a-SiO2 (4.1 OH/nm²), reaction O-H* + Ru(EtCp)(NC4H4) → O-Ru(EtCp)* + pyrrole (Ru(EtCp)(NC4H4) = (ethylcyclopentadienyl)(pyrrolyl)ruthenium) at a full inhibitor layer of acetic acid (bound by AcOH + OH* → C2H3O2* + H2O; 3.4 per nm²), in-plane cell area 1.45 nm², pressure of the gas 10 Pa
functional: transition-state theory on ωB97M-V//r2SCAN+rVV10
remark: not checked against measurements; from a constrained structure, not a true saddle; one patch of a glass that a learned potential made; the separated products may be too high; the slab has a lower form; with estimated vibrations
log10 of the site-normalized net reaction rate in s⁻¹ at 150 °C, with competing channels neglected: -23.7
log10 of the site-normalized net reaction rate in s⁻¹ at 250 °C, with competing channels neglected: -19.6
log10 of the site-normalized net reaction rate in s⁻¹ at 350 °C, with competing channels neglected: -16.8

amorphous Si3N4 with 4.3 NH2 and 4.3 NH per nm², reaction [C2H3O2]* + Mo(NMe2)4 → NMe2* + [C2H3O2]Mo(NMe2)3 (Mo(NMe2)4 = tetrakis(dimethylamido)molybdenum) at a full inhibitor layer of acetic acid (bound by AcOH + NH2* → C2H3O2* + NH3; 4.3 per nm²), 1.16 nm² cell, gas at 10 Pa
functional: transition-state theory on HSE06-D3(BJ)//r2SCAN+rVV10
remark: not checked against measurements; its edge-sharing tetrahedra may be unusually reactive; one patch of a glass that a learned potential made; the slab has a lower form; with estimated vibrations
log10 of the site-normalized net reaction rate in s⁻¹ at 150 °C, with competing channels neglected: -33.3
log10 of the site-normalized net reaction rate in s⁻¹ at 250 °C, with competing channels neglected: -27.5
log10 of the site-normalized net reaction rate in s⁻¹ at 350 °C, with competing channels neglected: -23.5

amorphous Al2O3 with 7.2 OH per nm², reaction AlMe3 → AlMe2* + Me* (AlMe3 = trimethylaluminium) at a full inhibitor layer of bis(dimethylamino)dimethylsilane (bound by SiMe2(NMe2)2 + H* → SiC4H12N* + C2H7N; 1.8 per nm²), less one molecule per cell,, 1.11 nm² cell, gas at 10 Pa
functional: transition-state theory on r2SCAN+rVV10
remark: not checked against measurements; one patch of a glass that a learned potential made; the product can fall back, so it assumes a further step that takes 1 s; the slab has a lower form; with estimated vibrations
log10 of the site-normalized net reaction rate in s⁻¹ at 150 °C, with competing channels neglected: 0.6
log10 of the site-normalized net reaction rate in s⁻¹ at 250 °C, with competing channels neglected: 0.4
log10 of the site-normalized net reaction rate in s⁻¹ at 350 °C, with competing channels neglected: -0.5

clean Co(0001), reaction Ru(EtCp)2 → C14H17Ru* + H* (by C-H scission; Ru(EtCp)2 = bis(ethylcyclopentadienyl)ruthenium) at a full inhibitor layer of 3-hexyne (bound by hexyne → C6H9* + ½ H2; 3.4 per nm²), in-plane cell area 1.47 nm², pressure of the gas 10 Pa
functional: transition-state theory on rev-vdW-DF2//r2SCAN+rVV10
remark: not checked against measurements; a higher saddle may lie on the way; an unconfirmed saddle; assumes that the H is carried off; with estimated vibrations
log10 of the site-normalized net reaction rate in s⁻¹ at 150 °C, with competing channels neglected: -17.9
log10 of the site-normalized net reaction rate in s⁻¹ at 250 °C, with competing channels neglected: -14.7
log10 of the site-normalized net reaction rate in s⁻¹ at 350 °C, with competing channels neglected: -12.6